4H-silicon carbide, complex of Si-site vanadium and C-site S, 4H polytype, charge state +1, C_3v symmetry
functional: RPBE at r2SCAN's lattice
average distance between the defect S atom and 3 neighboring Si atoms: 2.182 Å